Simulation summary

Formula & Symmetry & Case & Method & Result \\
\hline
Hf$_{5}$B$_{2}$CTe$_{2}$ & R$\bar{3}$m & - & r2SCAN & volume 17.3 Å³/atom \\
YCdZn$_{2}$P$_{3}$ & Cmc2$_{1}$ & - & PBEsol & density 5.07 g/cm³; energy above competing phases 19 meV/atom \\
Sb2TeSe2 & R3m & temperature: 600, bands: hse06, carriers: electrons, doping: 19 & AMSET without the carriers' screening of phonons (r2SCAN's bands fitted to HSE06's, with spin-orbit coupling) & rate at which polar phonons scatter electrons in the pure crystal at 600 K 70.2 per ps; Seebeck coefficient with 10¹⁹ electrons per cm³ at 600 K by AMSET -195 μV/K \\
Cs$_{4}$TlInSb$_{4}$ & Pnma & - & HSE06 & theoretical band gap 1.27 eV \\